Simulation summary

## In-Zn-O in the amorphous phase (In:Zn at. ratio 2:1), In atom (bonded to 5 O at 2.06 to 2.35 Å), defect-free, quenched sample 5
LAK on r2SCAN geometries results
remark: such values missed their lab check, which had only other elements; a learned potential made the glass
QCC C_Q for In-115: -210 MHz